First-principles data

We ran WC on ordered Al0.75Ga0.25P0.5As0.5 in #139 (remark: doubtful: it includes the strain energy of another functional's geometry) and found that its energy of mixing ΔE_mix (reference states: Al2PAs and Ga2PAs, both in space group P4/mmm) is 11.92 meV/atom.

When AlGaPAs in I-4m2 is calculated with WC (remark: doubtful: it includes the strain energy of another functional's geometry), the energy of mixing ΔE_mix (reference states: Al2PAs and Ga2PAs, both in space group P4/mmm) is 9.778 meV/atom.